Computed values

| Crystal | Case | Theory | Remark | In-plane 2D polarization [pC/m] | Effective charge of a metal atom over its polar displacement [e] |
|---|---|---|---|---|---|
| 2D NbOI2 (monolayer, NbOI2 prototype) | energy-minimized from a polar starting model | HSE06 on r²SCAN+rVV10 geometries | not checked against measurements | 111 | 9.4 |
| SnS-type GeSe monolayer | ε_zigzag = -2%, armchair axis fixed, relaxed from a polar configuration | r²SCAN | not checked against measurements; the polarization's branch is taken from another method | 533 | 4.6 |
| SnS-type SnTe monolayer | under -2% biaxial strain, relaxed from a polar initial structure | HSE06 on r²SCAN+rVV10 geometries | not checked against measurements | 133 | 7.5 |
| SnS-type GeS monolayer | ε_armchair = +2%, zigzag axis fixed, relaxed from a polar configuration | HSE06 on r²SCAN+rVV10 geometries | not checked against measurements | 552 | 3.9 |